First-principles data

Within PBEsol, a two-dimensional structure of ordered Ti0.5Zr0.5SeTe (remark: doubtful) is found to have a density of states within about 0.2 eV of the Fermi energy of 0.276 states/eV per atom. Pb3HgNbP4 (P-43m) (at 8 GPa) was studied in rev-vdW-DF2, where its density of states within about 0.2 eV of the Fermi energy equals 0.400 states/eV per atom. Within PBEsol, ZrTa3WC5 (Cm) is found to have a density of states within about 0.2 eV of the Fermi energy of 0.326 states/eV per atom. Within PBEsol+D3+SOC, SbSe3 (P4/mmm) is found to have a density of states within about 0.2 eV of the Fermi energy of 0.554 states/eV per atom. Within r²SCAN, Te (Pm-3m) is found to have a density of states within about 0.2 eV of the Fermi energy of 0.538 states/eV per atom, an avg. Fermi velocity v_F of 16.19 10⁵ m/s and an elastic stiffness c44 of 2.49 GPa. TiVCl6 (P-31m) was studied in vdW-DF-cx, where its density of states within about 0.2 eV of the Fermi energy equals 0.670 states/eV per atom, its spin polarization around the Fermi energy equals 73.27 % and its max. atomic spin moment m_s equals 1.828 Bohr magnetons. Within PBE, Ta5Al2C3 (R-3m) (+2% biaxial strain in the (0001) plane, other dimensions held) is found to have a density of states within about 0.2 eV of the Fermi energy of 0.260 states/eV per atom, an energy relative to the unstrained structure of 17.09 meV per atom and a mean biaxial stress (tension positive) of 9.333 GPa. Within r²SCAN, MnP-type PdSi (Pnma) (at 1.5 GPa) is found to have a density of states within about 0.2 eV of the Fermi energy of 0.222 states/eV per atom. Within PBE, MoZr2VN4 (P4mm) is found to have a density of states within about 0.2 eV of the Fermi energy of 0.645 states/eV per atom, a spin polarization around the Fermi energy of 16.32 % and a max. atomic spin moment m_s of 1.272 Bohr magnetons. A two-dimensional structure of SnZrBi2Br2 was studied in PBE (remark: doubtful), where its density of states within about 0.2 eV of the Fermi energy equals 0.465 states/eV per atom. Ag2Al3 (P-3m1) (-4.5% uniaxial strain along [0001]) was studied in PBE, where its density of states within about 0.2 eV of the Fermi energy equals 0.365 states/eV per atom, its energy relative to the unstrained structure equals 16.43 meV per atom and its uniaxial tensile stress (negative in compression) equals -6.988 GPa. Within optB88-vdW, La2WS6 (R-3) (at 1.5 GPa) (remark: doubtful) is found to have a density of states within about 0.2 eV of the Fermi energy of 0.158 states/eV per atom.